DFT results

With DFT-r2SCAN, we obtain for cubic O3RbU (space group Pm-3m) (remark: doubtful; without LO-TO splitting) a highest optical phonon frequency at Γ of 398 cm-1.
Calculations on monoclinic LaNbO6Pb2 (space group C2/m) with DFT-r2SCAN yield a ΔHf of -2.50 eV atom⁻¹.
Calculations on LuAgS2 (space group I41md) (at 1.5 GPa) with DFT-HSE06 yield a theoretical Eg (direct) of 3.227 eV and a harmonic mean of the directional hole effective masses of 0.507 mₑ.
With v2-sregTM, we obtain for rhombohedral AlCo4Hf3 (space group R-3m) a net magnetization of 0.38 μB per atom.
Calculations on monoclinic NbSSe3Te2Zr2 (space group Cm) with rev-vdW-DF2 yield a volume of 25.5 Å³ per atom.
With DFT-r2SCAN, we obtain for hexagonal CrN (space group P63/mmc) (-1% uniaxial strain along [1-100]) a near-Fermi-level density of states (DOS, window half-width ≈ 0.2 eV) of 0.668 states/eV per atom, an elastic strain energy of 1.586 meV per atom and a σ_uniaxial (tensile > 0) of -5.848 GPa.
With DFT-r2SCAN, we obtain for tetragonal BiLu2N (space group P4/nmm) (at 2 GPa) a change in cell volume of -2.372 %.
With DFT-PBEsol, we obtain for orthorhombic B6CNa (space group Amm2) (+2% biaxial strain in the (001) plane) an electron effective mass of 0.35 mₑ.
Calculations on orthorhombic Co3IrSi8 (space group Cmmm) with DFT-r2SCAN yield a theoretical E_gap of 0.00 eV.
With DFT-PBEsol, we obtain for a sheet of TiSn3Se8 (+1.5% uniaxial strain in its plane, at right angles to a shortest lattice vector, other dimensions held) an electron work function of 5.75 eV.
With HLE17, we obtain for rhombohedral BaF6Re (space group R-3) a highest spin moment of any atom of 2.487 μB.
With PET-OMAD-S (machine-learned potential), we obtain for triclinic In7La4Li2MgPt2 (space group P1) a volume of 23.2 Å³ per atom.
Calculations on L12 Pd3Ti (+1.2% biaxial strain in the (111) plane) with MEAM (force field) yield an elastic strain energy of 3.644 meV per atom and a mean in-plane stress σ∥ (positive = tensile) of 3.161 GPa.
Calculations on tetragonal CLi2N2 (space group I4/mmm) (+1% biaxial strain in the (001) plane, other dimensions held) with DFT-r2SCAN yield a harmonic mean of the directional hole effective masses of 1.167 mₑ, an elastic strain energy of 0.628 meV per atom and a mean in-plane stress σ∥ (positive = tensile) of 0.980 GPa.
Calculations on MnPd4Pt (space group C2/m) (+1% biaxial strain in the (001) plane) with DFT-HSE06 yield a theoretical E_gap of 0.00 eV.
With DFT-PBEsol, we obtain for tetragonal CrNi6Sn (space group P4/mmm) a net magnetization of 0.23 μB per atom.
With r2SCAN+D3(BJ), we obtain for monoclinic C6H6F8O6 (space group C2/c) (at 1 GPa) (remark: doubtful) a harmonic mean of the directional hole effective masses of 1.994 mₑ.
Calculations on triclinic CH3F2NOS (space group P-1) (+2% biaxial strain in the (100) plane, other dimensions held) with r2SCAN+D3(BJ) yield a theoretical Eg (direct) of 5.711 eV.
With DFT-r2SCAN, we obtain for YSc2AlN4 (space group C2/m) (+2% biaxial strain in the (010) plane) an electron effective mass of 0.34 mₑ.
With DFT-r2SCAN, we obtain for tetragonal GaMnTa (space group I4mm) a net magnetization of 0.57 μB per atom.
Calculations on CuFeBi (space group P4/nmm) with DFT (LDA) (remark: doubtful: it includes the strain energy of another functional's geometry) yield a ΔHf of 0.28 eV atom⁻¹.
Calculations on monoclinic AuKPRb (space group P21/m) with SevenNet-l3i5 (machine-learned potential) yield a ΔHf of -0.50 eV atom⁻¹.
With DFT-HSE06, we obtain for monoclinic AlNa2NiO4 (space group P2/m) (at 4 GPa) (remark: not the ground state) a net magnetization of 0.00 μB per atom.
With HLE16, we obtain for rhombohedral Br6IRb (space group R-3m) a strong-absorption onset (α = 10 μm⁻¹) of 1.055 eV, a 589 nm reflectivity of 58.10 %, a 589 nm refractive index of 1.201, a k (589 nm) of 2.573, a 193 nm refractive index of 0.810 and a k (193 nm) of 0.474.